DFT results

## O9Pb3Ti2Zr (P4mm, #99), uniaxial strain ∥ [110]: +3%
SevenNet-l3i5 (machine-learned potential) results
E(ε) − E(0): 3.845 meV per atom
σ (uniaxial, tension positive): 2.841 GPa

## CN4Zr5 (C2/m, #12), under biaxial strain of +3% in the (001) plane
MACE-MPA-0 (machine-learned potential) results
E(ε) − E(0): 32.75 meV per atom
mean in-plane stress σ_∥ (positive = tensile): 13.31 GPa

## S8Sn3Ti (R-3m, #166), +3% strain along [11-20], no Poisson relaxation
GGA-PBEsol results
E(ε) − E(0): 3.751 meV per atom
σ (uniaxial, tension positive): 2.057 GPa

## ReO3-type tungsten trioxide, uniaxial strain ∥ [001]: -0.8%
DFT-LDA results
E(ε) − E(0): 2.206 meV per atom
σ (uniaxial, tension positive): -5.686 GPa

## Ba2O6SnZr (P4/mmm, #123), +3.6% biaxial strain in (110), no Poisson relaxation
rigid-ion Morse (force field) results
E(ε) − E(0): 41.19 meV per atom
mean in-plane stress σ_∥ (positive = tensile): 11.45 GPa

## CoFe2Ni (Pmma, #51), under biaxial strain of +1% in the (010) plane
MEAM (force field) results
E(ε) − E(0): 1.858 meV per atom
mean in-plane stress σ_∥ (positive = tensile): 2.497 GPa

## AlN2Sc (Cm, #8), +3% strain along [001], no Poisson relaxation
r2SCAN meta-GGA results
E(ε) − E(0): 4.779 meV per atom
σ (uniaxial, tension positive): 4.648 GPa

## AlB2-type erbium disilicide, uniaxial strain ∥ [0001]: +1%
MACE-MPA-0 (machine-learned potential) results
E(ε) − E(0): 0.719 meV per atom
σ (uniaxial, tension positive): 1.224 GPa

## GeNiPtSi (Pm, #6), +3% biaxial strain in (001), no Poisson relaxation
PET-OMat-S (machine-learned potential) results
E(ε) − E(0): 25.55 meV per atom
mean in-plane stress σ_∥ (positive = tensile): 8.608 GPa

## Pb4Se4SnTe (R3m, #160), under biaxial strain of -1.5% in the (0001) plane
GFN1-xTB (tight binding) results
E(ε) − E(0): 3.052 meV per atom
mean in-plane stress σ_∥ (positive = tensile): -1.234 GPa

## GeSi (Pmm2, #25), under biaxial strain of +0.8% in the (001) plane
Tersoff (force field) results
E(ε) − E(0): 1.271 meV per atom
mean in-plane stress σ_∥ (positive = tensile): 1.188 GPa

## t-hafnium oxide, -3% biaxial strain in (001), no Poisson relaxation
PET-OMAD-S (machine-learned potential) results
E(ε) − E(0): 39.89 meV per atom
mean in-plane stress σ_∥ (positive = tensile): -21.23 GPa

## GeO8Zr3 (Immm, #71), +2% strain along [010], no Poisson relaxation
GGA-PBE results
E(ε) − E(0): 5.277 meV per atom
σ (uniaxial, tension positive): 7.150 GPa

## delafossite copper indium oxide (R-3m, #166), under biaxial strain of +0.8% in the (11-20) plane
GGA-PBEsol results
E(ε) − E(0): 1.392 meV per atom
mean in-plane stress σ_∥ (positive = tensile): 2.135 GPa

## Ca3Cl2Cu2O4 (I4/mmm, #139), under biaxial strain of -0.5% in the (001) plane
MACE-MPA-0 (machine-learned potential) results
E(ε) − E(0): 0.568 meV per atom
mean in-plane stress σ_∥ (positive = tensile): -1.225 GPa

## rhombohedral Sb (R-3m), +2.25% biaxial strain in the (0001) plane, other dimensions held
GGA-PBEsol results
E(ε) − E(0): 11.43 meV per atom
mean in-plane stress σ_∥ (positive = tensile): 2.651 GPa

## brookite titanium dioxide, +2.4% biaxial strain in (001), no Poisson relaxation
DFT-LDA results
E(ε) − E(0): 18.11 meV per atom
mean in-plane stress σ_∥ (positive = tensile): 11.12 GPa

## ZrGeO4 (zirconium germanate) (I-4m2, #119), under biaxial strain of +3% in the (110) plane
r2SCAN meta-GGA results
E(ε) − E(0): 16.16 meV per atom
mean in-plane stress σ_∥ (positive = tensile): 6.887 GPa

## Bi2S3 (bismuth sulfide), 2D slab, strained -1% along both in-plane axes
PET-MAD-S 1.6 (machine-learned potential) results
E(ε) − E(0): 1.473 meV per atom
average in-plane stress σ_2D (+ tensile, − compressive): -0.845 N/m

## Hf3O8Zr (P-4m2, #115), +1.6% biaxial strain in (110), no Poisson relaxation
DFT-LDA results
E(ε) − E(0): 8.066 meV per atom
mean in-plane stress σ_∥ (positive = tensile): 7.760 GPa

## AlCeGe (I41md, #109), +3% strain along [100], no Poisson relaxation
SevenNet-l3i5 (machine-learned potential) results
E(ε) − E(0): 6.803 meV per atom
σ (uniaxial, tension positive): 3.227 GPa

## FeW (Cmmm, #65), uniaxial strain ∥ [001]: +2%
EAM (force field) results
E(ε) − E(0): 4.587 meV per atom
σ (uniaxial, tension positive): 5.337 GPa

## Ti3SnO8 (C2/m), +2.4% biaxial strain in the (001) plane
PET-OMat-S (machine-learned potential) results
E(ε) − E(0): 11.24 meV per atom
mean in-plane stress σ_∥ (positive = tensile): 6.779 GPa

## A15 IrNb3, under biaxial strain of +1.2% in the (001) plane
PET-OMAD-S (machine-learned potential) results
E(ε) − E(0): 5.734 meV per atom
mean in-plane stress σ_∥ (positive = tensile): 4.497 GPa